Computed values

r²SCAN on r²SCAN+rVV10 geometries gives the reaction Al-O + H2O → Al-OH + H-O of one molecule with one Al-O bond in LaAlO₃ with an amorphous structure (at one 1.78 Å bond picked as typical, with the attacked Al bonded to 4 O, and the leaving O to 2 Al and 1 La at angles of 114° and 122° to the bond) (remark: barely checked against measurements; a learned potential made the glass; probably about 0.2 eV too low, to judge by coupled cluster on molecules; the search is unsure in glasses with a metal) a transition-state energy (relative to the free gas and the empty glass) of 1.35 eV. ωB97X-D3(BJ) predicts that the abstraction reaction W(CH₃)₆ + CH₃ → W(CH₂)(CH₃)₅ + CH₄ in the gas phase has an activation entropy at 298 K and 1 bar (from separated reactants, doublet path) of -130.7 J/(mol K) and a zero-point contribution to the activation enthalpy (from separated reactants, doublet path) of -1.9 kJ/mol.